[PBEsol] AlVHf (P4/nmm, tetragonal), on the lattice of HfVGa: mean nearest-neighbour distance = 2.630 Å, mean distance between the aluminum site and the 9 closest atoms = 2.671 Å
[r2SCAN] CaMgGe (Pnma), on the lattice of CaMgSi: mean nearest-neighbour distance = 2.849 Å, mean distance between the germanium site and the 9 closest atoms = 2.987 Å
[r2SCAN] NiLaO3 (Imma, orthorhombic), +0.75% shear strain between [010] and [001]: mean nearest-neighbour distance = 2.026 Å, minimum distance from Ni to its nearest neighbors = 1.914 Å, maximum first-shell bond length around nickel = 1.926 Å
[HSE06] AlGa2In2As5 (I-4m2, tetragonal), +1.6% biaxial strain in the (001) plane, other dimensions held: mean nearest-neighbour distance = 2.534 Å, minimum distance from Ga to its nearest neighbors = 2.510 Å, maximum first-shell bond length around gallium = 2.517 Å
[r²SCAN+rVV10] MoO2I2 (Cc, monoclinic), on the lattice of MoO2Br2: mean nearest-neighbour distance = 2.097 Å, mean first-shell distance at the I site = 2.625 Å
[r2SCAN] ordered InP0.25Sb0.75 (P3m1, trigonal), on the lattice of In4AsSb3: mean nearest-neighbour distance = 2.749 Å, mean distance between the phosphorus site and the 4 closest atoms = 2.689 Å
[r2SCAN] Pt3CaB (P4mm, tetragonal), on the lattice of LaPt3B: mean nearest-neighbour distance = 2.309 Å, mean distance between the calcium site and the 16 closest atoms = 3.172 Å
[r2SCAN] WGe5C6 (C222, orthorhombic), on the lattice of WSi5C6: mean nearest-neighbour distance = 1.915 Å, mean distance between the germanium site and the 4 closest atoms = 1.913 Å
[r2SCAN] PtSrAs2O8 (C2/m, monoclinic), on the lattice of BaPtAs2O8 (remark: doubtful: two programs disagree under PBEsol): mean nearest-neighbour distance = 1.804 Å
[r2SCAN] ordered Zr0.75Ti0.25O2 (P-43m, cubic), +1.6% biaxial strain in the (001) plane, other dimensions held: mean nearest-neighbour distance = 2.007 Å, minimum distance from O to its nearest neighbors = 1.864 Å, maximum first-shell bond length around oxygen = 2.133 Å
[r2SCAN] ordered AlP0.5Sb0.5 (R3m, rhombohedral), on the lattice of Ga2PSb: mean nearest-neighbour distance = 2.443 Å, mean distance between the aluminum site and the 4 closest atoms = 2.517 Å
[r2SCAN] Zn2AsBr (I-42d, tetragonal), on the lattice of Zn2PBr: mean nearest-neighbour distance = 2.410 Å, mean distance between the arsenic site and the 4 closest atoms = 2.331 Å
[r2SCAN] GaAl3P2As2 (Amm2, orthorhombic), +1.6% uniaxial strain along [100], other dimensions held: mean nearest-neighbour distance = 2.409 Å, minimum distance from P to its nearest neighbors = 2.391 Å, maximum first-shell bond length around phosphorus = 2.411 Å
[r2SCAN] Sc2S2Se (Immm), +2% uniaxial strain along [001], other dimensions held: mean nearest-neighbour distance = 2.602 Å, minimum distance from Sc to its nearest neighbors = 2.573 Å, maximum first-shell bond length around scandium = 2.719 Å
[HSE06] K2V2Br5Cl (Amm2), on the lattice of Rb2V2Br5Cl: mean nearest-neighbour distance = 2.814 Å, mean distance between the potassium site and the 12 closest atoms = 3.843 Å
[r2SCAN] BaP2O6 (P-31m), on the lattice of RaP2O6: mean nearest-neighbour distance = 1.828 Å, mean distance between the barium site and the 6 closest atoms = 2.715 Å
[r²SCAN+D3(BJ)] SnTi2SSe5 (P3m1, trigonal), on the lattice of Hf2SnSSe5: mean nearest-neighbour distance = 2.608 Å, mean distance between the titanium site and the 6 closest atoms = 2.578 Å
[r2SCAN] Al2AsBi (C222, orthorhombic), on the lattice of Al2AsSb: mean nearest-neighbour distance = 2.509 Å, mean distance between the bismuth site and the 4 closest atoms = 2.684 Å
[PBEsol] Sn4SSe2Te (Cmmm, orthorhombic), on the lattice of Pb4SSe2Te: mean nearest-neighbour distance = 3.014 Å, mean distance between the tin site and the 6 closest atoms = 3.069 Å
[r2SCAN] Pt2Hf (Cmcm, orthorhombic), on the lattice of TaPt2: mean nearest-neighbour distance = 2.704 Å, mean distance between the hafnium site and the 10 closest atoms = 2.788 Å
[r2SCAN] L12 Pd3Pt, -3% biaxial strain in the (001) plane, other dimensions held: mean nearest-neighbour distance = 2.683 Å, minimum distance from Pd to its nearest neighbors = 2.683 Å, maximum first-shell bond length around palladium = 2.725 Å
[r2SCAN] InCu2Lu (Fm-3m, cubic), on the lattice of LuAu2In: mean nearest-neighbour distance = 2.972 Å, mean distance between the copper site and the 8 closest atoms = 2.972 Å
[r2SCAN] Co2Si (P-62m, hexagonal), on the lattice of Pd2Si: mean nearest-neighbour distance = 2.477 Å, mean first-shell distance at the Co site = 2.691 Å
[r2SCAN] RhIrRuW (Pmmm, orthorhombic), on the lattice of WRuIrCo: mean nearest-neighbour distance = 2.639 Å, mean distance between the rhodium site and the 12 closest atoms = 2.663 Å
[r2SCAN] LiTlS (P3m1), +1.12% shear strain between [0001] and [1-100]: mean nearest-neighbour distance = 2.570 Å, minimum distance from Li to its nearest neighbors = 2.389 Å, maximum first-shell bond length around lithium = 2.390 Å
[r2SCAN] CdHg2SnTe4 (I-4), on the lattice of CdHg2ZnTe4: mean nearest-neighbour distance = 2.767 Å, mean distance between the tin site and the 4 closest atoms = 2.957 Å
[HSE06] NiCN2 (R-3m, rhombohedral), -4.5% biaxial strain in the (0001) plane, other dimensions held: mean nearest-neighbour distance = 1.426 Å, minimum distance from Ni to its nearest neighbors = 2.063 Å, maximum first-shell bond length around nickel = 2.063 Å
[r2SCAN] CoPdO2 delafossite, +2.4% shear strain between [11-20] and [1-100]: mean nearest-neighbour distance = 1.914 Å, minimum distance from O to its nearest neighbors = 1.886 Å, maximum first-shell bond length around oxygen = 1.999 Å
[HSE06] HfY2MgO6 (R-3, rhombohedral), on the lattice of MgLa2HfO6: mean nearest-neighbour distance = 2.137 Å, mean distance between the yttrium site and the 3 closest atoms = 2.246 Å
[r2SCAN] ordered Mo0.375W0.625 (Cmmm, orthorhombic), on the lattice of Ta3W5: mean nearest-neighbour distance = 2.777 Å, mean distance between the molybdenum site and the 8 closest atoms = 2.779 Å
[r2SCAN] alpha-Ti (P63/mmc, hexagonal), +4.5% shear strain between [11-20] and [1-100]: mean nearest-neighbour distance = 2.851 Å, minimum distance from Ti to its nearest neighbors = 2.851 Å, maximum first-shell bond length around titanium = 2.994 Å
[r2SCAN] V5Ge (Cmmm, orthorhombic), on the lattice of V5Sn: mean nearest-neighbour distance = 2.603 Å, mean distance between the germanium site and the 14 closest atoms = 2.845 Å